Calculated properties

r2SCAN+rVV10 predicts that an adsorbed W monomer on Ru(0001) stretched biaxially by 1.5% (remark: not checked against measurements) has a hopping barrier along the easiest diffusion direction of 0.631 eV.

HSE06 on r2SCAN geometries gives a metal with a share of the trapped electrons at an O vacancy holding one H (charge -1; with two electrons trapped on metals) in amorphous InGaZnO4 (cooled at 270 K/ps) (remark: such values missed their lab check, which had only other elements; a learned potential made the glass; most sites may ionize in a larger cell; some sites aren't minima in HSE06; most sites include a lasting rearrangement of the glass; most sites are probably less stable than at charge +1) a mean absolute nuclear quadrupole coupling constant C_Q of indium-115 across the 6 sites with 5 bonded oxygen neighbours of 273 MHz.

DFT-PBEsol gives wurtzite GaN co-doped with Ca (16.7% of cation sites) and Zr (16.7% of cation sites) (stress-free, Ga32Ca8Zr8N48 SQS supercell, one configuration, monodomain) (remark: not checked against measurements) a piezoelectric stress coefficient e33 of 1.48 C/m2, a piezoelectric stress coefficient e31 of -0.59 C/m2, a piezoelectric stress coefficient e15 of -0.30 C/m2 and an e31,eff of a substrate-clamped thin film of -1.37 C/m2.

RPBE on rescaled PBEsol geometries predicts that the (3 -1 1) free surface of NiAl in Pm-3m, no. 221 (unreconstructed, vicinal to Al-ended (100), third lowest-energy edge termination in PBEsol at midway chemical potentials, whose least coordinated atom is Al with 4 neighbours, with 1 more Al atom per period than the crystal and its terraces would have) (remark: not checked against measurements) has a work function of 4.32 eV.

DFT-PBEsol predicts that Hf0.5Zr0.5O2 in space group Pca2₁ (No. 29) ((001) thin film, in-plane biaxial strain +2%, one Hf16Zr16O64 quasirandom supercell, homogeneous ferroelectric switching with the path passing through the tetragonal polymorph) (remark: not checked against measurements; the tetragonal structure is no minimum here, so the path may pass by others) has a ferroelectric switching barrier of 60.6 meV per formula unit and a c-axis spontaneous polarization, half the polarization change on switching of 46.9 μC/cm².

B2GP-PLYP-D3(BJ)//ωB97X-D3(BJ) gives the gas-phase dissociative ionization e⁻ + SiH3(CH2tBu) → SiH3⁺ + CH2tBu + 2 e⁻ (remark: not checked against measurements) a thermochemical onset at 0 K of 11.57 eV.

r2SCAN+rVV10 predicts that the reaction O-H* + HfCp(NMe2)3 → O-Hf(C5H5)(NMe2)2* + HNMe2 (HfCp(NMe2)3 = (cyclopentadienyl)tris(dimethylamido)hafnium) at a full inhibitor layer of methanesulfonic acid (bound by MeSO3H + OH* → CH3SO3* + H2O; 4.2 per nm²), less one molecule per cell, on a-HfO2 slab with 6.7 surface OH per nm² (A = 1.19 nm² per cell) (remark: not checked against measurements; a spectator ligand has slipped on or left its metal; one patch of a glass that a learned potential made; the reference layer relaxed to a lower form) has an energy of the adsorbed products relative to the separated reactants of 0.58 eV.

ωB97M-V//ωB97X-D3(BJ) predicts that the dissociative attachment process e + InH2(PH3) → H⁻ + InH(PH3) in the gas phase (remark: not checked against measurements) has a thermochemical onset at 0 K of 0.83 eV.

r2SCAN + T-matrix and Boltzmann transport gives Sc at a substitutional site in C in Fd-3m, no. 227 (charge state -1, free-carrier scattering neglected) (remark: this method missed its lab check on dopants that give free carriers; may not be converged in the phonon mesh) a k_L (300 K, defect conc. 1e17 cm⁻³) of 2310 W/(m K), a 300 K lattice thermal conductivity at a defect density of 1E18 cm-3 of 2150 W/(m K), a lattice thermal conductivity at 300 K for a defect concentration of 1 × 10¹⁹ cm⁻³ of 1440 W/(m K) and a lattice thermal conductivity κ_L (300 K, 1e20 defects/cm³) of 461 W/(m K).

ωB97X-D3(BJ) gives gaseous Al(O)H⁻ (doublet, anion of: hydridooxoaluminium) a net atomic charge of aluminum in the Hirshfeld scheme of -0.04 e, a net atomic charge of oxygen in the Hirshfeld scheme of -0.73 e, a net atomic charge of hydrogen in the Hirshfeld scheme of -0.23 e, a Hirshfeld ρ_s(Al) of 0.74, a Hirshfeld ρ_s(O) of 0.13 and a Hirshfeld ρ_s(H) of 0.13.

r2SCAN+rVV10 gives the reaction O-GaMe2* + O3 → O-GaMe(CH2-OOOH)* (oxidant's insertion; following O-H* + GaMe3 → O-GaMe2* + CH4; the grafted Ga is bonded to one O and one OH of the surface) on hydroxylated (101) surface of α-cristobalite SiO2, 4.9 OH nm⁻², all single silanols (A = 1.63 nm² per surface cell) a length of the newly formed C-O bond in the product of 1.40 Å and a length of the newly formed H-O bond in the product of 0.97 Å.

ωB97M-V//ωB97X-D3(BJ) gives the gas-phase dissociation n-C3F7OCH3⁺ (in loosely held pieces) → CF3CF2CF2OCH2⁺ + H (parent molecule: heptafluoropropyl methyl ether) (remark: not checked against measurements) a dissociation energy at 0 K of 1.28 eV.

DFT-r2SCAN gives a Zn atom (bonded to 4 O; 3.52 Å from the defect) at an O vacancy holding one H (charge +1; as H on metal; the missing O was bonded to 2 Ga and 1 Zn; nearest metals Ga at 1.8 Å, Ga at 2.1 Å, Ga at 3.2 Å, Zn at 3.4 Å and Zn at 3.4 Å) in amorphous In-Ga-Zn-O (In:Ga:Zn = 1:1:2) (remark: not checked against measurements; a learned potential made the glass; includes a lasting rearrangement of the glass; without the cell's charged background, about 0.2 eV higher per unit of positive charge; with the core hole its sign may differ) a ΔE_B(Zn 1s, initial state) with respect to the pristine-film Zn average of -0.55 eV and an initial-state zinc 1s core-electron binding energy minus that of the same atom without the defect of -0.03 eV.

PBE0-D3(BJ)//ωB97X-D3(BJ) gives an intermediate of the gas-phase ligand exchange ScBr3 + BH3 → ScHBr2 + BH2Br (singlet, with both the old and the new bonds) (remark: not checked against measurements) a ΔH(298 K) relative to separated reactants of -130.2 kJ/mol.

DFT-PBEsol predicts that Rh in Fm-3m, no. 225 ([111] compression with full transverse and shear relaxation) (remark: past the first instability in r2SCAN) has a compressive true stress σ_true at 18% compressive strain of 61.1 GPa.

transition-state theory on optB88-vdW//r2SCAN+rVV10 (no better than guessing on published processes) gives the initial uptake of bis(ethylcyclopentadienyl)ruthenium with no inhibitor on clean (0001) surface of ruthenium in comparison with amorphous TiO2 bearing 4.1 OH per square nanometer (p_precursor = 10 Pa) (remark: r2SCAN+rVV10 missed its lab check on sticking probabilities; first steps on ideal surfaces, not a film's selectivity; one patch of a glass that a learned potential made; this approach missed its lab check on selectivity; uptake on Ru(0001) may be too high) a log10 of the uptake selectivity for Ru(0001) over TiO2 (ratio of rates) at 250 °C of 9.4 and a log10 of the uptake selectivity for Ru(0001) over TiO2 (ratio of rates) at 350 °C of 8.0.